DFT results

Compound	Case	Functional	Remark	O 1s binding energy shift in the initial-state approximation, relative to the O mean in the pristine film [eV]	Initial-state oxygen 1s core-electron binding energy minus that of the same atom without the defect [eV]
amorphous In-Ga-O with In:Ga = 2:1	O atom (bonded to 2 In and 1 Ga; 2.91 Å from the defect) at an O vacancy (charge +2; the missing O was bonded to 3 In; nearest metals In at 2.3 Å, In at 2.6 Å, Ga at 2.9 Å, In at 3.3 Å and Ga at 3.4 Å)	r²SCAN	not checked against measurements; a learned potential made the glass; without the cell's charged background, about 0.2 eV higher per unit of positive charge; with the core hole its sign may differ	0.15	0.19